Simulation summary

Compound, System, Method, Result
abstraction TS for Sn(CH3)4(g) + OH(g) → Sn(CH2)(CH3)3(g) + H2O(g), doublet path, ωB97X-D3(BJ), length of the breaking C–H bond 1.19 angstrom; Mayer bond order (MBO) of the C–H bond being broken 0.71; O-H distance (forming bond) 1.38 angstrom; forming-bond O-H Mayer BO 0.34
transition state of the gas-phase abstraction Sb(N(CH3)2)3 + O → Sb(CH3NCH2)(N(CH3)2)2 + OH, triplet path, ωB97X-D3(BJ), length of the breaking C–H bond 1.26 angstrom; Mayer bond order (MBO) of the C–H bond being broken 0.67; O-H distance (forming bond) 1.44 angstrom; forming-bond O-H Mayer BO 0.26
RC of the gas-phase abstraction step H + Ta(N(CH3)2)5 → H2 + Ta(CH3NCH2)(N(CH3)2)4, doublet, ωB97X-D3(BJ), C-H bond length (bond that breaks during the reaction) 1.10 angstrom; Mayer bond order (MBO) of the C–H bond cleaved during the reaction 0.94; H–H distance (bond formed in the reaction) 2.17 angstrom; H–H Mayer bond order (bond formed in the reaction) 0.00
reactant complex of the gas-phase abstraction Ir(cod)Cp + H → Ir(cyclo[CH2CH2CHCHCH2CHCHCH])Cp + H2, "doublet; cod: 1,5-cyclooctadiene", ωB97X-D3(BJ), C-H bond length (bond that breaks during the reaction) 1.10 angstrom; Mayer bond order (MBO) of the C–H bond cleaved during the reaction 0.94; H–H distance (bond formed in the reaction) 2.13 angstrom; H–H Mayer bond order (bond formed in the reaction) 0.00
gas-phase abstraction Cu(P(CH3)3)Cp + OH → Cu(P(CH2)(CH3)2)Cp + H2O, -, ωB97X-D3(BJ), "C–H bond distance (reacting bond, first reactant) 1.10 angstrom; Mayer bond order (MBO) of the reactive C–H bond in the first reactant 0.94; Hirshfeld partial charge on the Cu atom of the first reactant 0.28 e; reaction-centre C charge in the first reactant by Hirshfeld partitioning -0.17 e"
reactant complex of the gas-phase abstraction Ti(CH3)2Cp2 + NH2 → Ti(CH2)(CH3)Cp2 + NH3, doublet, ωB97X-D3(BJ), C-H bond length (bond that breaks during the reaction) 1.10 angstrom; Mayer bond order (MBO) of the C–H bond cleaved during the reaction 0.91; separation of the nitrogen and hydrogen atoms between which the reaction forms a bond 2.51 angstrom; Mayer bond order for the nitrogen–hydrogen bond established in the course of the reaction 0.00
saddle point for the gas-phase AlH(CH3)2 + O → AlH(CH2)(CH3) + OH abstraction reaction, triplet path, ωB97X-D3(BJ), length of the breaking C–H bond 1.29 angstrom; Mayer bond order (MBO) of the C–H bond being broken 0.53; O-H distance (forming bond) 1.21 angstrom; forming-bond O-H Mayer BO 0.43
Al(C2H5)3···Br pre-reaction complex for gas-phase abstraction leading to Al(C2H4)(C2H5)2 + HBr, doublet, ωB97X-D3(BJ), C-H bond length (bond that breaks during the reaction) 1.10 angstrom; Mayer bond order (MBO) of the C–H bond cleaved during the reaction 0.96; separation of the bromine and hydrogen atoms between which the reaction forms a bond 3.24 angstrom; Mayer bond order for the bromine–hydrogen bond established in the course of the reaction 0.00
the reactant complex of the gas-phase abstraction Rh(EtCp)(CO)2 + F → Rh(cyclo[C(CH2CH2)CHCHCHCH])(CO)2 + HF, doublet, ωB97X-D3(BJ), C-H bond length (bond that breaks during the reaction) 1.10 angstrom; Mayer bond order (MBO) of the C–H bond cleaved during the reaction 0.96; separation of the fluorine and hydrogen atoms between which the reaction forms a bond 2.47 angstrom; Mayer bond order for the fluorine–hydrogen bond established in the course of the reaction 0.03
gas-phase abstraction Co(Me-amd)2 + CH3 → Co(CH3NC(CH3)NCH2)(Me-amd) + CH4, "Me-amd: N,N'-dimethylacetamidinate", ωB97X-D3(BJ), "C-H distance (new bond, second product) 1.10 angstrom; second-product Mayer bond order for the newly created C–H bond 1.00; Hirshfeld charge on C in the second product -0.17 e"
gas-phase abstraction Sc(Me-amd)Cp2 + OH → Sc(CH3NC(CH2)NCH3)Cp2 + H2O, "Me-amd: N,N'-dimethylacetamidinate", ωB97X-D3(BJ), "C–H bond distance (reacting bond, first reactant) 1.10 angstrom; Mayer bond order (MBO) of the reactive C–H bond in the first reactant 0.94; Hirshfeld partial charge on the Sc atom of the first reactant 0.42 e; reaction-centre C charge in the first reactant by Hirshfeld partitioning -0.10 e"
saddle point for the gas-phase Al(C2H5)3 + H → Al(C2H4)(C2H5)2 + H2 abstraction reaction, doublet path, ωB97X-D3(BJ), length of the breaking C–H bond 1.30 angstrom; Mayer bond order (MBO) of the C–H bond being broken 0.54; length of the forming H–H bond 1.12 angstrom; H-H Mayer bond order (forming bond) 0.31
gas-phase reaction between SiH(CH3)3 and atomic Cl yielding SiH(CH2)(CH3)2 and HCl by abstraction, -, ωB97X-D3(BJ), "C–H bond distance (reacting bond, first reactant) 1.10 angstrom; Mayer bond order (MBO) of the reactive C–H bond in the first reactant 0.93; reaction-centre C charge in the first reactant by Hirshfeld partitioning -0.24 e"
Ga(CH3)3···F pre-reaction complex for gas-phase abstraction leading to Ga(CH2)(CH3)2 + HF, doublet, ωB97X-D3(BJ), C-H bond length (bond that breaks during the reaction) 1.09 angstrom; Mayer bond order (MBO) of the C–H bond cleaved during the reaction 0.96; separation of the fluorine and hydrogen atoms between which the reaction forms a bond 2.61 angstrom; Mayer bond order for the fluorine–hydrogen bond established in the course of the reaction 0.00
product complex of the gas-phase abstraction Cu(dmap)2 + OH → Cu(CH3N(CH3)CH2C(CH3)O)(dmap) + H2O, singlet; dmap: 1-dimethylamino-2-propoxide, ωB97X-D3(BJ), C-H bond length (bond that breaks during the reaction) 3.73 angstrom; Mayer bond order (MBO) of the C–H bond cleaved during the reaction 0.00; separation of the oxygen and hydrogen atoms between which the reaction forms a bond 1.02 angstrom; Mayer bond order for the oxygen–hydrogen bond established in the course of the reaction 0.90
abstraction reaction Si(CH3)4 + CF3 → Si(CH2)(CH3)3 + CHF3 in the gas phase, -, ωB97X-D3(BJ), "C–H bond distance (reacting bond, first reactant) 1.10 angstrom; Mayer bond order (MBO) of the reactive C–H bond in the first reactant 0.93; reaction-centre C charge in the first reactant by Hirshfeld partitioning -0.24 e"
gas-phase abstraction Ru(chd)(CO)3 + F → Ru(cyclo[CH2CHCHCHCHCH])(CO)3 + HF, "chd: 1,3-cyclohexadiene", ωB97X-D3(BJ), "C–H bond distance (reacting bond, first reactant) 1.10 angstrom; Mayer bond order (MBO) of the reactive C–H bond in the first reactant 0.94; Hirshfeld partial charge on the Ru atom of the first reactant 0.28 e; reaction-centre C charge in the first reactant by Hirshfeld partitioning -0.08 e"
the reactant complex of the gas-phase abstraction Ti(CH3CH(CH3)O)4 + CH3 → Ti(CH3CH(CH2)O)(CH3CH(CH3)O)3 + CH4, doublet, ωB97X-D3(BJ), C-H bond length (bond that breaks during the reaction) 1.10 angstrom; Mayer bond order (MBO) of the C–H bond cleaved during the reaction 0.96; separation of the carbon and hydrogen atoms between which the reaction forms a bond 2.85 angstrom; Mayer bond order for the carbon–hydrogen bond established in the course of the reaction 0.00
reactant complex of the gas-phase abstraction Rh(EtCp)(chd) + F → Rh(cyclo[CH2CHCHCHCHCH])(EtCp) + HF, "doublet; chd: 1,3-cyclohexadiene", ωB97X-D3(BJ), C-H bond length (bond that breaks during the reaction) 1.10 angstrom; Mayer bond order (MBO) of the C–H bond cleaved during the reaction 0.91; separation of the fluorine and hydrogen atoms between which the reaction forms a bond 2.18 angstrom; Mayer bond order for the fluorine–hydrogen bond established in the course of the reaction 0.00
the transition state of the gas-phase oxidative addition Ru(CH2CHCHCH2)(CO)2 + CH4 → RuH(CH2CHCHCH2)(CH3)(CO)2, "singlet path, step 1 of 2", ωB97X-D3(BJ), C-H bond length (bond that breaks during the reaction) 1.10 angstrom; Mayer bond order (MBO) of the C–H bond cleaved during the reaction 0.97; separation of the ruthenium and carbon atoms between which the reaction forms a bond 3.64 angstrom; Mayer bond order for the ruthenium–carbon bond established in the course of the reaction 0.03; separation of the ruthenium and hydrogen atoms between which the reaction forms a bond 2.66 angstrom; Mayer bond order for the ruthenium–hydrogen bond established in the course of the reaction 0.04